Simulation summary

Calculations on CoNi5Si3 in Pnma, No. 62 with DFT (r2SCAN) yield a magnetic moment of 0.00 μ_B/atom. Calculations on Sr2Ge2Si in Fmmm, No. 69 with DFT (r2SCAN) yield a magnetic moment of 0.00 μ_B/atom.